DFT results

formula; space group; system; method; remark; result
rhombohedral ordered ZnTe0.25Se0.75; R3m, no. 160; O interstitial; r²SCAN+rVV10; -; "binding energy Eb of one inserted O atom 0.36 eV; relaxation volume of one O interstitial 10.7 Å^3; change in total magnetic moment of the cell on adding one O atom 0.00 μB"
orthorhombic indium(III) molybdate; -; O self-interstitial; r2SCAN; -; "binding energy Eb of one inserted O atom -1.06 eV; relaxation volume of one O interstitial -36.2 Å^3; change in total magnetic moment of the cell on adding one O atom 0.00 μB"
monoclinic Pd6B; C2/c, no. 15; O interstitial; r2SCAN; -; "binding energy Eb of one inserted O atom -0.72 eV; relaxation volume of one O interstitial 13.1 Å^3; change in total magnetic moment of the cell on adding one O atom 0.00 μB"
tetragonal Ti2NbGe2; P4/mbm, no. 127; O interstitial; r2SCAN; -; "binding energy Eb of one inserted O atom 3.27 eV; relaxation volume of one O interstitial 6.9 Å^3; change in total magnetic moment of the cell on adding one O atom 0.00 μB"
higher manganese silicide Mn4Si7; -; O interstitial; r2SCAN; with the framework broken; binding energy Eb of one inserted O atom 0.07 eV
B11 ZrAg; P4/nmm, no. 129; O interstitial; r2SCAN; -; "binding energy Eb of one inserted O atom 5.45 eV; relaxation volume of one O interstitial 8.0 Å^3; change in total magnetic moment of the cell on adding one O atom 0.00 μB"
orthorhombic Al5Ge; Cmmm, no. 65; O interstitial; r2SCAN; -; "binding energy Eb of one inserted O atom 3.71 eV; relaxation volume of one O interstitial 9.7 Å^3; change in total magnetic moment of the cell on adding one O atom 0.00 μB"
trigonal ScHf3N2; P-3m1, no. 164; O interstitial; r2SCAN; -; "binding energy Eb of one inserted O atom 5.87 eV; relaxation volume of one O interstitial -3.0 Å^3; change in total magnetic moment of the cell on adding one O atom 2.37 μB"
orthorhombic SrGd2O4; Pnma, no. 62; O self-interstitial; r2SCAN; -; "binding energy Eb of one inserted O atom -0.41 eV; relaxation volume of one O interstitial 12.0 Å^3; change in total magnetic moment of the cell on adding one O atom 0.00 μB"
Zr5Al3C; P63/mcm; interstitial O; r2SCAN; -; "binding energy Eb of one inserted O atom 4.17 eV; relaxation volume of one O interstitial 2.5 Å^3; change in total magnetic moment of the cell on adding one O atom 0.00 μB"
Pt3Ag2; R-3m; interstitial O; r2SCAN; -; "binding energy Eb of one inserted O atom -0.85 eV; relaxation volume of one O interstitial 15.2 Å^3; change in total magnetic moment of the cell on adding one O atom 0.00 μB"
hexagonal Sr2Pt7Ga12; P-6, no. 174; O interstitial; r2SCAN; -; "binding energy Eb of one inserted O atom 2.21 eV; relaxation volume of one O interstitial 11.9 Å^3; change in total magnetic moment of the cell on adding one O atom 0.00 μB"